We ran DFT (r2SCAN) on the 193Ir Mössbauer resonance in orthorhombic CuGeIrS₄ (space group Imma, orthorhombic) and found that its quadrupole splitting (QS) at the Ir site is -1.43 mm/s, its electric field gradient (EFG) Vzz at iridium nuclei is -8.37 ×10²¹ V/m² and its asymmetry parameter of the electric field gradient at Ir is 0.84.
We ran DFT (r2SCAN) on hexagonal Ti₂PtAgAl₂ (space group P-6m2, hexagonal) and found that its electric field gradient (EFG) Vzz at platinum nuclei is 16.2 ×10²¹ V/m² and its asymmetry parameter of the electric field gradient at Pt is 0.00.
When Kᵢ in α-KHF₂ (in the growth environment that most promotes this defect) is calculated with r²SCAN with HSE06 band edges, the defect formation energy E^f for a mid-gap Fermi level is 1.35 eV.
When Li on top of CdZnTe₂(001) is calculated with r²SCAN with HSE06 band edges (remark: this method failed a lab check: a barrier's change between two contacts on one III–V crystal; this method failed a lab check: a barrier's change between two nitrides or other such compounds on Si or Ge), the n-type barrier height is -0.37 eV.
We ran DFT (r2SCAN) on BaHgCr2O8 (space group R-3) and found that its size of the Hg NMR quadrupolar coupling CQ is 11.4 MHz and its Hg NQR frequency ν_NQR (highest line) is 5.68 MHz.
When orthorhombic La₄SbP₂ (space group Cmcm, orthorhombic) is calculated with r²SCAN+rVV10, the net spin moment is 0.00 μ_B/atom.
When tetragonal Zr₄CoCu (space group P4/mcc, tetragonal) is calculated with r²SCAN with spin–orbit coupling, the m_orb(Co) for M ∥ c is 0.020 Bohr magnetons and the orbital moment per Co atom (M ∥ a) is 0.014 Bohr magnetons.
We ran r²SCAN with HSE06 band edges on Oᵢ in α-quartz-type GaAsO₄ and found that its (+3/+2) thermodynamic transition level above the valence band edge is 0.39 eV, its (+3/+2) thermodynamic transition level below the conduction band edge is 5.02 eV, its (+1/0) thermodynamic transition level above the valence band edge is 1.82 eV and its (+1/0) thermodynamic transition level below the conduction band edge is 3.58 eV.
We ran HSE06 with spin–orbit coupling on hole transport in novgorodovaite (Ca₂(C₂O₄)Cl₂·2H₂O) and found that its absolute Seebeck coefficient S(T = 900 K) at doping level N = 1e+18 cm⁻³ is 824 uV/K, its absolute Seebeck coefficient S(T = 900 K) at doping level N = 1e+19 cm⁻³ is 626 uV/K, its absolute Seebeck coefficient S(T = 900 K) at doping level N = 1e+20 cm⁻³ is 427 uV/K and its absolute Seebeck coefficient S(T = 900 K) at doping level N = 1e+21 cm⁻³ is 227 uV/K.
When tetragonal TaFeRh₂ (space group P4/mmm, tetragonal) is calculated with r²SCAN with spin–orbit coupling, the magnetic anisotropy constant K is -0.80 MJ/m³ and the magneto-crystalline anisotropy energy E_MCA is -0.29 meV per magnetic atom.
We ran DFT (r2SCAN) on the 193Ir Mössbauer resonance in tetragonal Zr₄IrAl (space group I422, tetragonal) and found that its quadrupole splitting (QS) at the Ir site is -1.50 mm/s, its electric field gradient (EFG) Vzz at iridium nuclei is -9.73 ×10²¹ V/m² and its asymmetry parameter of the electric field gradient at Ir is 0.00.
We ran r²SCAN+rVV10 on monoclinic Tl₃Bi₂InTe₆ (space group C2/m, monoclinic) and found that its electric field gradient (EFG) Vzz at bismuth nuclei is 0.49 ×10²¹ V/m², its asymmetry parameter of the electric field gradient at Bi is 0.89, its size of the Bi NMR quadrupolar coupling CQ is 5.00 MHz and its Bi NQR frequency ν_NQR (highest line) is 0.777 MHz.
When N on O's site next to Sr on Zr's site in monoclinic ZrO2 (space group P21/c) is calculated with hybrid DFT (HSE06) (remark: N_O–Sr_Zr(+5) may not be converged; the host may rearrange around Sr_Zr(0)), the Eb (N_O••••• + Sr_Zr× ⇌ (N_O–Sr_Zr)•••••, energy cost of separating the pair) is 1.14 eV.
When holes in NaBeB3O6 (space group Pna21) is calculated with r²SCAN with spin–orbit coupling (remark: The holes are so heavy that they may hop rather than move in bands, which the calculation assumes), the (PF/τ)_max (300 K) is 7.9 ×10¹⁰ W/(m K² s) and the (PF/τ)_max (600 K) is 7.2 ×10¹⁰ W/(m K² s).
When monoclinic Sr₂Ni (space group C2/m, monoclinic) is calculated with r²SCAN+rVV10, the ⟨q_Bader⟩(Sr) is 0.73 e and the ⟨q_Bader⟩(Ni) is -1.46 e.
We ran r²SCAN with spin–orbit coupling on tetragonal VCr₂Rh₉ (space group P4/mmm, tetragonal) and found that its magnetic anisotropy constant K is -0.22 MJ/m³ and its magneto-crystalline anisotropy energy E_MCA is -0.074 meV per magnetic atom.